Simulation summary

According to r²SCAN, for the best-conducting or the mean polarisation, CaTh3P4 in Pm-3m has an energy of the lowest-lying plasmon mode for the most conducting or the mean polarization of 1.36 eV.

At the r²SCAN+rVV10 level, orthorhombic ScSeBr in Pmmn, orthorhombic (temperature: 300) shows a vdW-corrected r2SCAN phonon thermal conductivity κ_ph in the direction of best heat conduction at 300 K of 8.3 W m-1 K-1, a direction-averaged phonon thermal conductivity of the isotopically pure crystal at 300 K from the Boltzmann transport equation with r2SCAN of 5.00 W m-1 K-1, a four-phonon scattering rate of heat-carrying phonons normalized to their total rate at 300 K (Boltzmann equation, r2SCAN functional) of 11.2 %, a Λ at κ_cum/κ_L = 0.5 (r2SCAN phonon BTE, 300 K) of 18.5 nm, a r2SCAN-BTE κ_l ∥ a at 300 K of 8.32 W m-1 K-1 and a lattice contribution to the thermal conductivity along b at 300 K (Boltzmann transport, r2SCAN meta-GGA) of 5.78 W m-1 K-1.

According to hybrid DFT (HSE06), rhombohedral Ba3BiN in R-3m, rhombohedral has a calculated minimum direct band gap of 1.35 eV.

At the DFT (r2SCAN) level, monoclinic Cs2BaPbV2O8 in P2_1, monoclinic shows a shear modulus of elasticity of 14 GPa and a Young's modulus (Y) of 35 GPa.

At the HSE06+D3 level, tetragonal Ga2Se5 in I4/m, tetragonal shows an atomic volume of 22.9 A^3/atom.

At the DFT (r2SCAN) level, the (011) surface plane of orthorhombic Rb2WO3(SeO3) in Pnma, orthorhombic shows a surface energy σ of 0.28 J/m2.

According to r²SCANh, La3Bi5Tc8O40 in P1 has a calculated energy band gap of 2.90 eV.

At the hybrid DFT (HSE06) level, GaAl3Sb4 in P-43m shows a calculated energy band gap of 1.12 eV.